Calculated properties

| crystal | symmetry | case | functional | remark | result |
|---|---|---|---|---|---|
| tetragonal Cu2P | P4/nmm | - | r2SCAN | - | ΔE_f -0.03 eV/atom |
| rhombohedral Ca3MnNiO6 | R-3c | Sn_{Mn}, site fraction 1/4 | r2SCAN | not the ground state | total spin moment m_s of the cell 17 Bohr magnetons; largest local spin magnetic moment μ_spin 2.581 Bohr magnetons |
| triclinic Cs2SbSnH | P-1 | - | PBEsol | - | calculated max. energy gap near E_F 0.427 eV; calculated HOMO-LUMO energy gap ΔE_HL 0.427 eV |
| SrIn6Ga2 | P4/mmm | - | HISS | - | N(E) within ~0.4 eV of E_F 0.367 states/eV per atom |